Computed values

crystal  space group  case  functional  remark  result
tetragonal AsGeRu2Sr  I4mm  +2% biaxial strain in the (001) plane  DFT-PBEsol  without LO-TO splitting  highest Γ-point phonon frequency 269 1/cm
rhombohedral AgSbF6 (silver hexafluoroantimonate)  R-3  -  DFT-HSE06  -  K0 4 GPa
MgCdZn2S4  Cm  +2.4% biaxial strain in the (001) plane  DFT-PBEsol  without LO-TO splitting  highest Γ-point phonon frequency 340 1/cm
trigonal CaCo2O6  P-31m  -  DFT-PBEsol  -  cell volume per atom 11.1 A^3/atom